Zn2Hg3STe4 (Cm) by PBEsol => shear modulus (VRH average) 17.69 GPa, E_Hill 47.18 GPa, highest phonon frequency at q = 0 for the cell used in the calculation 290.0 1/cm, Hill-averaged Poisson ratio 0.333, speed of sound (longitudinal, polycrystalline) 3.151 km s⁻¹, transverse acoustic velocity v_T in polycrystalline form 1.575 km s⁻¹